Formula	Space group	Method	Electric field gradient Vzz at Y [×10²¹ V/m²]	Electric field gradient Vzz at Zn [×10²¹ V/m²]	Size of the Zn NMR quadrupolar coupling CQ [MHz]	Frequency of the uppermost Zn NQR line [MHz]
tetragonal Ca2YZn	P4mm, No. 99	r2SCAN	2.96	0.82	2.43	0.728